Calculated properties

compound & case & theory & remark & ¹⁷O QCC (C_Q) [MHz] \\
\hline
low-density amorphous structure of InGaZnO$_4$ at 4.75 grams per cubic centimetre & O atom (bonded to 1 In, 1 Ga and 1 Zn at 1.81 to 2.05 Å), pristine, quenched model 8 & LAK on r2SCAN geometries & such values missed their lab check; a learned potential made the glass & 5.55 \\